When tetragonal Hf₄ZrN₄ (I4/m) is calculated with DFT (r2SCAN), the Drude plasma energy ħΩ_p is 4.47 eV, the square root of the mean-square Fermi velocity is 4.93 ×10⁵ m/s, the ρ0 × λ is 13.3 ×10⁻¹⁶ Ω m², the lowest plasma frequency ωp is 4.08 eV, the largest principal plasma frequency is 4.66 eV and the resistivity × MFP along the best axis is 12.4 ×10⁻¹⁶ Ω m². When CsAsTeO6 (P312) is calculated with r2SCAN shifted to the HSE06 gap, the ordinary refractive index at 589 nm is 1.77 and the refractive index along the c axis at 589 nm is 1.71. We ran r2SCAN+rVV10 on BeCN2 (Cm) and found that its m*h,b is 0.41 m₀ and its c-axis hole effective mass is 1.8 m₀. We ran DFT (r2SCAN) on cubic Ta₃RhAl₂C (Fd3̄m) and found that its EFG Vzz (Ta) is -22.4 ×10²¹ V/m², its EFG asymmetry (Ta) is 0.27, its magnitude of the Ta quadrupole coupling constant is 1715 MHz, its highest Ta NQR frequency is 365 MHz, its EFG Vzz (Rh) is -3.68 ×10²¹ V/m² and its EFG asymmetry (Rh) is 0.00. We ran DFT (r2SCAN) on RbHo(SeO4)2 (P-3) and found that its distance between the nearest selenium and oxygen atoms is 1.61 Å, its distance between the nearest holmium and oxygen atoms is 2.22 Å and its distance between the nearest rubidium and oxygen atoms is 3.18 Å. We ran DFT (r2SCAN) on CaNi4In6 (I-42m) (remark: metallic, and in good metals electrons carry most of the heat) and found that its ratio of bulk modulus to shear modulus is 1.90, its longitudinal wave velocity is 4.51 km s⁻¹, its speed of sound (transverse waves) is 2.51 km s⁻¹, its average elastic wave velocity vm is 2.79 km s⁻¹, its Debye temperature θD is 310 K and its minimum lattice thermal conductivity κ_min is 0.74 W/m·K. When monoclinic Rb₂LaCeO₄ (P2/m) is calculated with r2SCAN+U shifted to the HSE06 gap, the theoretical energy difference ΔE (absorption onset minus band gap) is 0.42 eV, the direct absorption edge (α = 10 μm⁻¹) is 5.97 eV, the direct contribution to the absorption coefficient at 589 nm is 0.00 per μm and the theoretical maximum power conversion efficiency of a 0.5 μm thick solar cell from direct absorption is 7.5 %. When tetragonal LaMnIrGe₂ (I4̄m2) is calculated with DFT (r2SCAN), the iridium 5d occupation number per atom is 8.1, the occupied Ir 5d band center relative to the Fermi level is -3.06 eV, the germanium 4s occupation number per atom is 1.4, the occupied Ge 4s band center relative to the Fermi level is -9.39 eV, the germanium 4p occupation number per atom is 3.0 and the occupied Ge 4p band center relative to the Fermi level is -3.53 eV. When tetragonal TiRuPtGa (I4̄m2) is calculated with DFT (r2SCAN), the average interband ε₂ between 800 and 2500 nm is 9.8. When triclinic BaCoRhO₆ (P1) is calculated with r2SCAN+U, the ΔE_hull is 93 meV per atom and the density is 5.17 g/cm^3. When Nb2Ni3Ga (P63/mmc) is calculated with DFT (r2SCAN), the 4d-projected local density of states at the Fermi level per eV per niobium atom is 1.21, the 3d-projected local density of states at the Fermi level per eV per nickel atom is 0.75, the 4s-projected local density of states at the Fermi level per eV per gallium atom is 0.032 and the 4p-projected local density of states at the Fermi level per eV per gallium atom is 0.34. We ran DFT (r2SCAN) on Ni13Ga2 (P-1) and found that its nickel 3d occupation number per atom is 8.8, its occupied Ni 3d band center relative to the Fermi level is -2.19 eV, its gallium 4s occupation number per atom is 1.2, its occupied Ga 4s band center relative to the Fermi level is -7.92 eV, its gallium 4p occupation number per atom is 2.7 and its occupied Ga 4p band center relative to the Fermi level is -4.55 eV. When Li6VAt8 (Fm-3m) is calculated with r2SCAN+rVV10, the E_form is -1.03 eV atom⁻¹. We ran DFT (r2SCAN) on hexagonal Ti₂VNi₁₂Al (P6̄m2) and found that its Ni–Ni nearest-neighbor distance is 2.43 Å, its distance between the nearest vanadium and nickel atoms is 2.47 Å, its distance between the nearest nickel and aluminum atoms is 2.51 Å and its distance between the nearest titanium and nickel atoms is 2.51 Å. When tetragonal Mg₄Pd₁₅Te (P4/mmm) is calculated with DFT (r2SCAN), the unscreened plasma energy of the conduction electrons is 3.66 eV, the minimum unscreened plasma energy over polarizations is 3.27 eV, the plasmonic FOM (−Re ε/Im ε) at 633 nm is 0.25, the αs (opaque sample) is 34 %, the daylight transmission at 10 nm thickness is 22 % and the hyperbolic window width is 0.00 eV. We ran DFT (r2SCAN) on tetragonal Mg₂PtBi (P4/mmm) and found that its interband contribution to ε2 at 0.5 eV is 89, its interband contribution to ε2 at 0.75 eV is 61, its interband contribution to ε2 at 1 eV is 21, its interband contribution to ε2 at 1.25 eV is 18, its interband contribution to ε2 at 1.5 eV is 13 and its interband contribution to ε2 at 2 eV is 12. When cubic FeZn₇ (Fm3̄m) is calculated with DFT (r2SCAN), the DOS at the Fermi level is 0.28 per eV per atom. When hexagonal La₃AgAl₃Sn₂ (P6̄2m) is calculated with DFT (r2SCAN), the lanthanum 5d occupation number per atom is 2.2, the occupied La 5d band center relative to the Fermi level is -2.11 eV, the lanthanum 4f occupation number per atom is 0.1, the occupied La 4f band center relative to the Fermi level is -1.55 eV, the silver 4d occupation number per atom is 9.7 and the occupied Ag 4d band center relative to the Fermi level is -5.64 eV. When orthorhombic ScFe₂C₂ (Fddd) is calculated with DFT (r2SCAN), the E_form is -0.14 eV atom⁻¹. We ran DFT (r2SCAN) on rhombohedral CeY₃Ru₃ (R3m) and found that its ρλ along the worst axis is 22.7 ×10⁻¹⁶ Ω m². When ZnSO4 (I-4) is calculated with DFT (r2SCAN), the single-crystal elastic constant C16 is -0.9 GPa. When K3Sr2UTe6 (C2/m) is calculated with r2SCAN+rVV10, the mean net atomic charge of K from Bader analysis is 0.80 e, the mean net atomic charge of Sr from Bader analysis is 1.47 e, the mean net atomic charge of U from Bader analysis is 1.82 e and the mean net atomic charge of Te from Bader analysis is -1.19 e. We ran DFT (r2SCAN) on tetragonal Y₅In₂Ge (I4/mcm) and found that its Drude plasma energy ħΩ_p is 1.62 eV, its square root of the mean-square Fermi velocity is 1.94 ×10⁵ m/s, its ρ0 × λ is 41.3 ×10⁻¹⁶ Ω m², its lowest plasma frequency ωp is 1.61 eV, its largest principal plasma frequency is 1.62 eV and its resistivity × MFP along the best axis is 40.4 ×10⁻¹⁶ Ω m². We ran DFT (r2SCAN) on monoclinic Sr₂ErRuO₆ (P2₁/c) and found that its m*_DOS (electrons) is 1.9 m₀, its effective density of states in the conduction band at 300 K is 6.6e+19 cm^-3, its separation between the lowest conduction band and the next one of the same spin is 0.37 eV, its effective mass of holes is 3.4 m₀, its valence-band density-of-states effective mass is 4.9 m₀ and its Nv at 300 K is 2.7e+20 cm^-3.